First-principles data

crystal; symmetry; theory; atomic volume [Å³ per atom]
As4 Te5; #11; HSE06+D3; 33.4